Calculations on monoclinic LaY3Pd4O10 in #6 with r2SCAN yield an ε_∞ (isotropic average) of 6.552 and a directionally averaged long-wavelength refractive index of 2.560. Calculations on monoclinic calcium metavanadate (CaV2O6) in #12 (-1.5% (001) biaxial strain) with r2SCAN+D3(BJ)-ATM yield an ε_∞ (isotropic average) of 3.796 and a directionally averaged long-wavelength refractive index of 1.948. With PBEsol, we obtain for NaScBi2O6 in R3 (+1.5% biaxial strain in the (0001) plane) (remark: doubtful) an ε_∞ (isotropic average) of 7.187 and a directionally averaged long-wavelength refractive index of 2.681. Calculations on Rb2PdAsP in P21/m (+2.4% biaxial strain in the (001) plane) with PBEsol (remark: doubtful) yield an ε_∞ (isotropic average) of 7.397 and a directionally averaged long-wavelength refractive index of 2.720. Calculations on Cs2KRbAu2P2 in Pm with PBEsol (remark: doubtful) yield an ε_∞ (isotropic average) of 7.226 and a directionally averaged long-wavelength refractive index of 2.688. With r2SCAN+D4, we obtain for Mg2PSb3 in Cmc21 (remark: doubtful) an ε_∞ (isotropic average) of 13.81 and a directionally averaged long-wavelength refractive index of 3.716. Calculations on AgInAt4 in I-4 with PBEsol (remark: doubtful) yield an ε_∞ (isotropic average) of 6.445 and a directionally averaged long-wavelength refractive index of 2.539. With r2SCAN+D4, we obtain for Mg5ZnSSe2Te3 in Pm an ε_∞ (isotropic average) of 4.985 and a directionally averaged long-wavelength refractive index of 2.233. Calculations on CsIO3 in R3m with PBEsol yield an ε_∞ (isotropic average) of 3.699, a directionally averaged long-wavelength refractive index of 1.923 and a birefringence (n_e − n_o) of -0.133. Calculations on tetragonal NaAuAl2Se4 in #82 with r2SCAN yield an ε_∞ (isotropic average) of 5.982 and a directionally averaged long-wavelength refractive index of 2.446. Calculations on monoclinic Ba2Ca4SeS5 in #12 with PBEsol yield an ε_∞ (isotropic average) of 5.263 and a directionally averaged long-wavelength refractive index of 2.294. With PBEsol, we obtain for orthorhombic ordered Sn0.75Ge0.25C in #38 (remark: doubtful) an ε_∞ (isotropic average) of 9.199 and a directionally averaged long-wavelength refractive index of 3.033. Calculations on tetragonal CuAl3As2Te2 in #115 with PBEsol (remark: doubtful) yield an ε_∞ (isotropic average) of 10.06 and a directionally averaged long-wavelength refractive index of 3.172. Calculations on Sr2Nb2S7 in Cmc21 with PBEsol (remark: doubtful) yield an ε_∞ (isotropic average) of 13.89 and a directionally averaged long-wavelength refractive index of 3.727. Calculations on orthorhombic Mg2Cd2HgTe5 in #44 (+0.8% (100) biaxial strain) with PBEsol (remark: doubtful) yield an ε_∞ (isotropic average) of 8.128 and a directionally averaged long-wavelength refractive index of 2.851. Calculations on tetragonal Ti4Pt4GeSi3 in #121 with PBEsol (remark: doubtful) yield an ε_∞ (isotropic average) of 18.24, an isotropic average of the lattice thermal conductivity tensor at 300 K of 24.14 W/(m·K), a 300 K lattice thermal conductivity (LTC) transverse to the c axis of 24.81 W/(m·K), a κ_L along the c axis at 300 K of 22.80 W/(m·K), a Tr(κ_L)/3 at 300 K with zero isotopic mass variance of 24.77 W/(m·K) and a directionally averaged long-wavelength refractive index of 4.271. With PBEsol, we obtain for orthorhombic Cd4SnTe5 in #44 (remark: doubtful) an ε_∞ (isotropic average) of 9.578 and a directionally averaged long-wavelength refractive index of 3.095. Calculations on rhombohedral K4ZnBiSb in #160 with PBEsol (remark: doubtful) yield an ε_∞ (isotropic average) of 5.749 and a directionally averaged long-wavelength refractive index of 2.398. With PBEsol, we obtain for NaAsS2 in C2/c (remark: doubtful) an ε_∞ (isotropic average) of 7.715, an isotropic average of the lattice thermal conductivity tensor at 300 K of 1.539 W/(m·K), a Tr(κ_L)/3 at 300 K with zero isotopic mass variance of 1.542 W/(m·K) and a directionally averaged long-wavelength refractive index of 2.778. With PBEsol, we obtain for monoclinic MgCd2ZnS2O2 in #6 (remark: doubtful) an ε_∞ (isotropic average) of 5.604 and a directionally averaged long-wavelength refractive index of 2.367. Calculations on orthorhombic NH4At in #44 (+1% (001) biaxial strain) with r2SCAN yield an ε_∞ (isotropic average) of 3.067 and a directionally averaged long-wavelength refractive index of 1.751. Experiment gives In2S3 (γ, P-3m1) a refractive index of 2.84 (300 K, Sb-doped). Experiment gives unstrained In2S3 (I41/amd) an electronic permittivity of 6.5. With PBEsol, we obtain for orthorhombic indium sulphide (In2S3) in #44 ([100] axis strained uniaxially by +2%) (remark: doubtful) an ε_∞ (isotropic average) of 6.584 and a directionally averaged long-wavelength refractive index of 2.566. Calculations on tetragonal MgZnGeSe4 in #82 with PBEsol yield an ε_∞ (isotropic average) of 7.587 and a directionally averaged long-wavelength refractive index of 2.755. Calculations on tetragonal Ga2SSe2 in #109 with r2SCAN yield an ε_∞ (isotropic average) of 5.129, a directionally averaged long-wavelength refractive index of 2.265 and a birefringence (n_e − n_o) of -0.044. With r2SCAN+D3(BJ)-ATM, we obtain for orthorhombic Mg2LiCuV2O8 in #38 an ε_∞ (isotropic average) of 4.442 and a directionally averaged long-wavelength refractive index of 2.108. With r2SCAN, we obtain for triclinic BaAlGaSiSe6 in #1 an ε_∞ (isotropic average) of 5.744 and a directionally averaged long-wavelength refractive index of 2.397. Calculations on monoclinic Zn2CdC3N6 in #12 with r2SCAN yield an ε_∞ (isotropic average) of 4.382 and a directionally averaged long-wavelength refractive index of 2.093. Calculations on orthorhombic BaSeI in #71 with PBEsol+D3(BJ) yield an ε_∞ (isotropic average) of 4.164 and a directionally averaged long-wavelength refractive index of 2.041. Calculations on monoclinic K3LaBr6 in #12 with r2SCAN yield an ε_∞ (isotropic average) of 2.615 and a directionally averaged long-wavelength refractive index of 1.617. Calculations on rhombohedral Na2LiAu3C6 in #155 with r2SCAN+D4 yield an ε_∞ (isotropic average) of 4.348 and a directionally averaged long-wavelength refractive index of 2.085. With r2SCAN+D3(BJ), we obtain for Cs2Na2HfTe4 in C222 an ε_∞ (isotropic average) of 3.956 and a directionally averaged long-wavelength refractive index of 1.989. With r2SCAN, we obtain for monoclinic BaCaSiS4 in #11 an ε_∞ (isotropic average) of 4.489 and a directionally averaged long-wavelength refractive index of 2.119.